First-principles data

cubic iridium (Ir) [No. 225], interstitial oxygen by LAK + defect scattering theory -> dρ_0/dc (c → 0) 4.36 μΩ cm per at.%
tetragonal dizirconium silicide (Zr2Si) [No. 140], zirconium self-interstitial by LAK + defect scattering theory (remark: not checked against measurements) -> Tr(Δρ_0)/(3c) (c → 0) 57.6 μΩ cm per at.%
tetragonal moly disilicide (MoSi2) [No. 139], interstitial oxygen by LAK + defect scattering theory (remark: not checked against measurements; only the initial slope, as a whole at.% may add far less) -> Tr(Δρ_0)/(3c) (c → 0) 45.1 μΩ cm per at.%
Ni2Si [Pnma], interstitial F by RPBE + defect scattering theory (remark: not checked against measurements) -> Tr(Δρ_0)/(3c) (c → 0) 23.5 μΩ cm per at.%